| Formula | Case | Method | Remark | Result |
|---|---|---|---|---|
| a-SiO₂ with a surface OH coverage of 4.1 per nm² | reaction Mo(CO)6 → Mo(CO)5* + CO at a full inhibitor layer of HCOOH (bound by HCOOH + OH* → CHO2* + H2O; 4.1 per nm²), surface cell area 1.45 nm² | optB88-vdW//r²SCAN+rVV10 | not checked against measurements; an unconfirmed saddle; one patch of a glass that a learned potential made; the slab has a lower form | saddle-point energy relative to the isolated reactants 0.71 eV; barrier height measured from the adsorbed state 1.41 eV; inhibitor-induced shift in transition-state energy (inhibited minus uninhibited surface, each at its best site) 0.57 eV |
| amorphous HfO2 with 6.7 OH per nm² | reaction O-H* + HfI4 → O-HfI3* + HI at a full inhibitor layer of trimethoxy(propyl)silane (bound by Si(nPr)(OMe)3 + H* → SiC5H13O2* + CH4O; 2.5 per nm²), less one molecule per cell,, 1.19 nm² cell | HSE06-D3(BJ)//r²SCAN+rVV10 | not checked against measurements; from a constrained structure, not a true saddle; one patch of a glass that a learned potential made; the constraint may raise the top; the true top may be higher | saddle-point energy relative to the isolated reactants -0.58 eV; barrier height measured from the adsorbed state 1.29 eV; inhibitor-induced shift in transition-state energy (inhibited minus uninhibited surface, each at its best site) 2.03 eV |
| bare Ru(0001) surface | reaction [C2H5O]* + Ru(chd)(CO)3 → [C2H5O]Ru(chd)(CO)2* + CO (Ru(chd)(CO)3 = tricarbonyl(1,3-cyclohexadiene)ruthenium) at a full inhibitor layer of ethanol (bound by EtOH → C2H5O* + ½ H2; 5.7 per nm²), surface cell area 1.57 nm² | rev-vdW-DF2//r²SCAN+rVV10 | not checked against measurements; the top may be a constrained point on the way into the layer | saddle-point energy relative to the isolated reactants 2.23 eV |
| bare Cu(111) surface | reaction RuCp2 → C10H9Ru* + H* (by C-H scission; RuCp2 = bis(cyclopentadienyl)ruthenium) at a full inhibitor layer of butanethiol (bound by BuSH → C4H9S* + ½ H2; 6.1 per nm²), surface cell area 1.48 nm² | r²SCAN+rVV10 | not checked against measurements; a surface atom is drawn up, over an unknown barrier; from a constrained structure, not a true saddle | saddle-point energy relative to the isolated reactants 4.47 eV; barrier height measured from the adsorbed state 4.85 eV; inhibitor-induced shift in transition-state energy (inhibited minus uninhibited surface, each at its best site) 4.25 eV |
| amorphous Si3N4 with 4.3 NH2 and 4.3 NH per nm² | reaction [CHO2]* + HfCl4 → Cl* + [CHO2]HfCl3 at a full inhibitor layer of HCOOH (bound by HCOOH + NH2* → CHO2* + NH3; 4.3 per nm²), 1.16 nm² cell | rev-vdW-DF2//r²SCAN+rVV10 | not checked against measurements; its edge-sharing tetrahedra may be unusually reactive; one patch of a glass that a learned potential made; the slab has a lower form | saddle-point energy relative to the isolated reactants 0.60 eV; barrier height measured from the adsorbed state 1.96 eV; reaction energy with the products still adsorbed, referenced to the separated reactants -0.59 eV; reaction energy between isolated reactants and isolated products 0.19 eV |
| low-k organosilicate glass (SiCOH) with a 1:1 CH3:Si ratio (Si₂₂C₂₂O₃₃H₆₆ supercell) | reaction Si-O + NH3 → Si-NH2 + H-O of one molecule with one Si-O bond, attack on Si bonded to 3 O and 1 C, cleaving one typical 1.63 Å bond to O that bridges 2 Si at 133° | rev-vdW-DF2 on r²SCAN+rVV10 geometries | barely checked against measurements; the glass is a bond-switching model; probably about 0.2 eV too low, to judge by coupled cluster on molecules | energy of the transition state with respect to the separated reactants (free molecule and glass) 1.45 eV; activation barrier ΔE‡ referenced to the molecule's most stable precursor state at the bond 1.51 eV |
| borophosphosilicate glass with three B and two P to 14 Si (modelled as Si28B6P4O75) | reaction B-O + NH3 → B-NH2 + H-O of one molecule with one B-O bond, at one 1.35 Å bond picked as typical, with the attacked B bonded to 3 O, and the leaving O to 1 B and 1 Si at an angle of 149° to the bond | r²SCAN+rVV10 | barely checked against measurements; the glass is a bond-switching model; probably about 0.2 eV too low, to judge by coupled cluster on molecules | energy of the transition state with respect to the separated reactants (free molecule and glass) 0.97 eV |
| hydroxylated wurtzite ZnO(0001), OH_br density = 5.6 nm⁻² (br = bridging) | reaction O-H* + SiH2Cl2 → O-SiH2Cl* + HCl (first ligand exchange), 1.08 nm² supercell | HSE06-D3(BJ)//r²SCAN+rVV10 | r2SCAN+rVV10 missed its lab check on barriers; the polar slab has an unscreened field; the products lie above the transition state; the saddle covers only part of the step | energy of the transition state above the separated reactants -1.36 eV |
| bare W(110) surface | reaction HfCp(NMe2)3 → Hf(C5H5)(NMe2)2* + NMe2* (HfCp(NMe2)3 = (cyclopentadienyl)tris(dimethylamido)hafnium) at a full inhibitor layer of isopropanol (bound by iPrOH → C3H7O* + ½ H2; 4.0 per nm²), less one molecule per cell,, surface cell area 1.48 nm² | r²SCAN+rVV10 | not checked against measurements; an unconfirmed saddle; the inhibitors move aside, over an unknown barrier | saddle-point energy relative to the isolated reactants 1.80 eV; barrier height measured from the adsorbed state 2.55 eV; inhibitor-induced shift in transition-state energy (inhibited minus uninhibited surface, each at its best site) 4.77 eV |
| amorphous SiBCN (hydrogen content 8 at.%, cell composition Si₂₈B₂₄N₅₄C₈H₁₀) | reaction B-N + HF → B-F + H-N of one molecule with one B-N bond, reaction at one typical bond 1.51 Å long, with 2 N and 1 C around the attacked boron and 1 B and 2 Si around the outgoing nitrogen, whose remaining bonds lie 124° and 140° from the reacting bond | rev-vdW-DF2 on r²SCAN+rVV10 geometries | barely checked against measurements; the glass is a bond-switching model; this glass's gap and easiest reactions may be those of defects; probably about 0.2 eV too low, to judge by coupled cluster on molecules; the attacked bond doesn't fully break | energy of the transition state with respect to the separated reactants (free molecule and glass) 0.82 eV; activation barrier ΔE‡ referenced to the molecule's most stable precursor state at the bond 0.42 eV |
| bare TiN(100) surface | reaction [CH3O]* + Hf(NMe2)4 → NMe2* + [CH3O]Hf(NMe2)3 (Hf(NMe2)4 = tetrakis(dimethylamido)hafnium) at a full inhibitor layer of trimethoxy(propyl)silane (bound by Si(nPr)(OMe)3 → SiC5H13O2* + CH3O*; 1.7 per nm²), less one molecule per cell,, surface cell area 1.78 nm² | rev-vdW-DF2//r²SCAN+rVV10 | not checked against measurements; from a constrained structure, not a true saddle; its electronic state is in doubt; the constraint may raise the top; the products lie above the transition state | saddle-point energy relative to the isolated reactants -0.36 eV |
| bare Mo(110) surface | reaction [C6H5N]H* + Hf(NMe2)4 → [C6H5N]Hf(NMe2)3* + HNMe2 (Hf(NMe2)4 = tetrakis(dimethylamido)hafnium) at a full inhibitor layer of aniline (bound by aniline → C6H6N* + ½ H2; 2.6 per nm²), surface cell area 1.54 nm² | rev-vdW-DF2//r²SCAN+rVV10 | not checked against measurements | saddle-point energy relative to the isolated reactants 0.83 eV; barrier height measured from the adsorbed state 1.58 eV; reaction energy with the products still adsorbed, referenced to the separated reactants -0.34 eV; reaction energy between isolated reactants and isolated products -0.17 eV |
| organosilicate glass (SiCOH) with two methyl groups to three Si (modelled as Si27C18O45H54) | reaction Si-O + HF → Si-F + H-O of one molecule with one Si-O bond, at one 1.61 Å bond picked as typical, with the attacked Si bonded to 4 O, and the leaving O to 2 Si at an angle of 145° to the bond | r²SCAN on r²SCAN+rVV10 geometries | barely checked against measurements; the glass is a bond-switching model; probably about 0.2 eV too low, to judge by coupled cluster on molecules; the highest of 2 saddles | energy of the transition state with respect to the separated reactants (free molecule and glass) 1.02 eV; activation barrier ΔE‡ referenced to the molecule's most stable precursor state at the bond 1.40 eV |
| OH-terminated a-MoO₃ (4.1 OH/nm²) as a model for molybdenum native oxide | reaction O-H* + Ru(tmm)(CO)3 → O-Ru(CO)3(tmm·H)* (Ru(tmm)(CO)3 = tricarbonyl(trimethylenemethane)ruthenium) at a full inhibitor layer of (dimethylamino)trimethylsilane (bound by SiMe3(NMe2) + H* → SiC3H9* + C2H7N; 2.7 per nm²), less one molecule per cell,, surface cell area 1.46 nm² | optB88-vdW//r²SCAN+rVV10 | not checked against measurements; from a constrained structure, not a true saddle; one patch of a glass that a learned potential made | saddle-point energy relative to the isolated reactants -0.37 eV; inhibitor-induced shift in transition-state energy (inhibited minus uninhibited surface, each at its best site) -0.37 eV |
| a-WO₃ with 4.1 OH/nm² (W native oxide model) | reaction O-H* + MoO2Cl2 → O-MoO2Cl* + HCl at a full inhibitor layer of bis(dimethylamino)dimethylsilane (bound by SiMe2(NMe2)2 + 2 H* → SiC4H13N* + C2H7N; 2.0 per nm²), less one molecule per cell,, surface cell area 1.46 nm² | ωB97M-V//r²SCAN+rVV10 | not checked against measurements; from a constrained structure, not a true saddle; one patch of a glass that a learned potential made | saddle-point energy relative to the isolated reactants -0.58 eV; barrier height measured from the adsorbed state 0.63 eV; inhibitor-induced shift in transition-state energy (inhibited minus uninhibited surface, each at its best site) -0.37 eV |
| bare C54-TiSi2(001) | reaction HfCp2Cl2 → Hf(C5H5)2Cl* + Cl* (HfCp2Cl2 = dichlorobis(cyclopentadienyl)hafnium), 1.57 nm² cell | RPBE//r²SCAN+rVV10 | r2SCAN+rVV10 missed its lab check on barriers; the slab has a lower form | saddle-point energy relative to the isolated reactants 0.10 eV |
| a-Al₂O₃ with 7.2 F/nm² | reaction F* + aniline → NHPh* + HF, surface cell area 1.11 nm² | r²SCAN+rVV10 | this method missed its lab check on barriers; one patch of a glass that a learned potential made; the slab has a lower form | saddle-point energy relative to the isolated reactants 0.26 eV |
| a-TiO₂ with a surface OH coverage of 4.1 per nm² | reaction O-[C6H11]* + MoO2Cl2 → O-MoOCl2(O[C6H11])* at a full inhibitor layer of 3-hexyne (bound by hexyne + H* → C6H11*; 2.7 per nm²), surface cell area 1.46 nm² | r²SCAN+rVV10 | not checked against measurements; an unconfirmed saddle; one patch of a glass that a learned potential made | saddle-point energy relative to the isolated reactants 0.24 eV; barrier height measured from the adsorbed state 0.99 eV |
| hydrogenated amorphous SiCN with 39 atomic percent hydrogen (simulated as Si₃₆N₂₂C₂₈H₅₄) | reaction Si-C + NH3 → Si-NH2 + H-C of one molecule with one Si-C bond, minimum over the sampled bonds of this type | r²SCAN on r²SCAN+rVV10 geometries | barely checked against measurements; the glass is a bond-switching model; probably about 0.2 eV too low, to judge by coupled cluster on molecules | energy of the transition state with respect to the separated reactants (free molecule and glass) 0.75 eV |
| otherwise H-terminated 4H-SiC(0001̄) with bilayer steps | reaction C3H8(g) → CH(CH3)2* + H* (dissociative adsorption) at two neighbouring atoms of a step's edge (bare Si and bare Si), 2.62 nm² supercell | ωB97M-V//r²SCAN+rVV10 | r2SCAN+rVV10 missed its lab check on barriers; a spin crossing wasn't calculated; a structure isn't fully relaxed; its electronic state is in doubt | energy of the transition state above the separated reactants 0.44 eV |
| 2×1-reconstructed Si(100) with both atoms of each dimer terminated by one H apiece | reaction MoOF4 → MoOF3* + F* (opening one of the surface's Si-Si bonds), surface cell area 1.18 nm² | rev-vdW-DF2//r²SCAN+rVV10 | r2SCAN+rVV10 missed its lab check on barriers; a lower path may exist; a spin crossing wasn't calculated; a structure isn't fully relaxed | saddle-point energy relative to the isolated reactants 0.83 eV |
| hydroxylated monoclinic ZrO2(-111), with 4.5 bridging OH per nm² | reaction O-H* + MoCl5 → O-MoCl4* + HCl at a full inhibitor layer of butanethiol (bound by BuSH + OH* → C4H9S* + H2O; 3.0 per nm²), less one molecule per cell,, 1.33 nm² cell | rev-vdW-DF2//r²SCAN+rVV10 | not checked against measurements; from a constrained structure, not a true saddle; the true top may be higher | saddle-point energy relative to the isolated reactants -0.51 eV; barrier height measured from the adsorbed state 1.53 eV; inhibitor-induced shift in transition-state energy (inhibited minus uninhibited surface, each at its best site) 1.19 eV |
| OSG network (SiCOH) of composition Si₃₂C₁₆O₄₈H₃₂ whose bridging units are 25% CH₂ | reaction Si-O + HF → Si-F + H-O of one molecule with one Si-O bond, scission of one 1.63 Å bond chosen for its low-lying transition state, with 3 O and 1 C around the attacked silicon and 2 Si subtending 138° at the leaving oxygen | r²SCAN+rVV10 | barely checked against measurements; the glass is a bond-switching model; probably about 0.2 eV too low, to judge by coupled cluster on molecules; the highest of 2 saddles | energy of the transition state with respect to the separated reactants (free molecule and glass) 0.38 eV; activation barrier ΔE‡ referenced to the molecule's most stable precursor state at the bond 0.87 eV |
| H-free a-SiO_xC_y with 9 at.% C (cell composition Si₄₂C₁₀O₆₄) | reaction Si-C + H2O → Si-OH + H-C of one molecule with one Si-C bond, at a 1.89 Å scissile bond chosen as representative, where the attacked silicon has 3 O and 1 C ligands and the leaving carbon binds 4 Si, its other bonds at 107°, 114° and 117° to this one | r²SCAN on r²SCAN+rVV10 geometries | barely checked against measurements; the glass is a bond-switching model; probably about 0.2 eV too low, to judge by coupled cluster on molecules | energy of the transition state with respect to the separated reactants (free molecule and glass) 2.62 eV; activation barrier ΔE‡ referenced to the molecule's most stable precursor state at the bond 2.57 eV |